DFT results

compound, case, method, remark, magnetic moment of the Co impurity [μ_B]
Co at the (11-21)[1-100] symmetric tilt grain boundary in hcp Ru, "substituting for Ru, 4.77 solute atoms per nm²", DFT (PBEsol), the functionals differ on the solute's moment, 0.74
Co substituting for Ru at the Σ3 (112)[1-10] symmetric tilt grain boundary in CsCl-type RuAl, 4.59 solute atoms per nm², DFT (LDA), the solute changed the boundary's structure, 0.89